Compound, Symmetry, System, Theory, Remark, Frequency of the lowest Γ-point optical mode (negative values denote imaginary frequencies) [1/cm]
Pb4CGe3, P-4m2, -3% biaxial strain in the (001) plane, DFT-HSE06, -, 26.28
In2Al2AsBi3, P3m1, on the lattice of In2Al2AsSb3, DFT-r2SCAN, -, 16.94
Mg2GeSiP4, I-4, -, DFT-PBEsol, -, 107.2
InAg2Sb, R-3m, -, PET-OMat-S (machine-learned potential), doubtful: it relaxed to a cell whose proportions differ from the given one's by over 8%, 38.19
Ag3Cd, Pm-3m, on the lattice of Ag3In, WC, -, 104.6
In3PSb2, P3m1, -, PET-OMat-S (machine-learned potential), -, 27.01
TiPd2Zn3, P4mm, -, DFT-r2SCAN, -, 89.37
WZnAl2, I-4m2, at 5 GPa, DFT-PBEsol, -, 144.3